Calculated properties

[PET-MAD-S 1.6 (machine-learned potential)] AgCa2GaS4 (Pmn2_1) (remark: without LO-TO splitting): top optical phonon = 352 cm⁻¹
[OFR2] TaMn2AlB4 (Pmmm): theoretical band gap = 0.00 eV
[BEEF-vdW] Zr2NbSnS8 (P2/m): density of states within about 0.4 eV of the Fermi level = 0.297 states/eV per atom
[r2SCAN] SrCoCdGa2 (P4/mmm): density of states within about 0.2 eV of the Fermi level = 0.700 states/eV per atom
[HSE06] KAgCl3 (R-3c), biaxial ε∥ = +0.8%, (0001) plane (remark: doubtful: the run may have ended in a false, metastable or unconverged electronic or spin state): density of states within about 0.2 eV of the Fermi level = 0.225 states/eV per atom
[rVV10] Xe (Fm-3m): volume = 54.4 Å³ per atom
[r2SCAN] Hg2Pb3SSe4 (R3m): mean electron mass = 0.11 electron masses
[LDA] ReNi7 (Fm-3m): density of states within about 0.2 eV of the Fermi level = 1.661 states/eV per atom, spin polarisation near the Fermi level = -9.69 %, largest spin moment on one atom = 0.236 μB